bulk solid La$_2$O$_3$ (P-3m1), etch reaction 1/2 La2O3(s) + 3 HCl(g) + 2 pyridine(g) → LaCl3(py)2(g) + 1.5 H2O(g) (py = pyridine) by HSE06-D3(BJ)//r2SCAN+rVV10 (remark: only r2SCAN+rVV10 has a lab check's verdict) -> ΔE$_{overall}$ per atom removed -1.91 eV
AlN(10-10) surface with each top-layer Al capped by one OH and each top-layer N by one H, band of the O-H stretch of weakly hydrogen-bonded OH bonded to Al and Mo (one mode per cell) at the reacting site after the step O-H* + MoO2Cl2 → O-MoO2Cl* + HCl, A$_{cell}$ = 0.9 nm² by r2SCAN+rVV10 (remark: the product may have lower forms) -> harmonic vibrational wavenumber ν̃ 3695 cm⁻¹, harmonic frequency with H replaced by D 2689 cm⁻¹
monoclinic HfO2 (P21/c), Ca on Hf's site next to a vacancy of O, charge +1, spin 1/2, on the O site with 3 Hf at a mean 2.08 Å, about C1 symmetry, nucleus: O with 2 Hf at 1.98 to 2.06 Å and 1 Ca at 2.25 Å, 2.81 Å from the atom with the most spin by r2SCAN on HSE06 geometries (remark: this charge is never the stable one) -> electric quadrupole interaction constant eQV_zz/h of O-17 1.75 MHz, spin density integrated over the atom's Voronoi cell 0.055 electrons
amorphous Ga-Zn oxide (Ga:Zn = 1:2), O atom (bonded to 2 Ga and 1 Zn; 2.59 Å from the defect) at interstitial H (charge -1; as H on metal; nearest metals Zn at 1.6 Å, Zn at 1.7 Å, Zn at 2.9 Å, Zn at 3.1 Å and Ga at 3.2 Å) by LAK on r2SCAN geometries (remark: such values missed their lab check; a learned potential made the glass; usually not the lowest form at this charge) -> ¹⁷O NMR quadrupolar coupling parameter C_Q 5.63 MHz
pristine (001) facet of C54-type TiSi$_2$, Ge atom (bonded to 2 Si of the surface) of reacted GeCl4 (split into Ge (on Si) and 4 × Cl (on Ti)), θ = 0.64 nm⁻² by r2SCAN ΔSCF on r2SCAN+rVV10 geometries (remark: not checked against measurements; the thin slab distorts; the surface is metastable, as it has a lower form; a 3p hole stands in for the 3d one; other products may be lower) -> work-function-corrected Ge 3d5/2 binding energy shift vs. Ge with 4 bonded Cl neighbours in GeCl$_4$ vapour (Φ of the adsorbate-free surface added) -6.68 eV, initial-state Ge 3d5/2 binding energy shift (vs. Ge bound to 4 Cl in gaseous GeCl$_4$, work function of the adsorbate-free surface added) -3.68 eV, final-state (FS) term of the Ge 3d5/2 CLS (ref. Ge bound to 4 Cl in GeCl$_4$ gas, adsorbate-free surface WF added) -3.00 eV
Ge4SeS3 (P-1), Au on Ge's site, an ordered alloy, on the 2i site with 2 S + 1 Se neighbours at a mean 2.48 Å, with the pure elements as reservoirs by r2SCAN+rVV10 with HSE06 band edges (remark: not checked against measurements) -> defect formation energy E^f for a mid-gap Fermi level 0.88 eV, stable charge state q at midgap E$_F$ -1 e
amorphous Ga-Zn oxide (Ga:Zn = 1:1), O atom (neighbours Ga at 1.86 Å (which has 4 O), Ga at 1.93 Å (4 O), Ga at 1.97 Å (4 O); 1.86 Å from the defect) at an O vacancy (charge +2; the missing O was bonded to 2 Ga and 1 Zn; nearest metals Ga at 2.0 Å, Ga at 2.4 Å, Zn at 2.7 Å, Ga at 3.5 Å and Ga at 3.7 Å) by LAK with a full core hole on r2SCAN geometries (remark: such values missed their lab check; a learned potential made the glass) -> E$_{onset}$(with defect) − E$_{onset}$(without defect) for the same atom's O K-edge absorption -0.58 eV, E$_{centroid}$(with defect) − E$_{centroid}$(without defect) for the same atom's O K-edge absorption -0.04 eV
protolytic elimination of HI from MoI$_4$ + CH$_3$OH to form Mo(CH$_3$O)I$_3$ in the gas phase by transition-state theory with Eckart tunneling on PW6B95-D3(BJ)//ωB97X-D3(BJ) (remark: the same calculation in ωB97M-V missed its lab check on rates) -> log10(k$_∞$/cm³ molecule⁻¹ s⁻¹) at 100 °C -18.8, log10(k$_∞$/cm³ molecule⁻¹ s⁻¹) at 200 °C -17.8, log10(k$_∞$/cm³ molecule⁻¹ s⁻¹) at 300 °C -17.0, log10(k$_∞$/cm³ molecule⁻¹ s⁻¹) at 400 °C -16.5